First-principles data

Compound & Space group & Theory & Calculated smallest direct gap [eV] \\
\hline
NaBiO3 & R3c & GW (G0W0@PBEsol) & 1.440 \\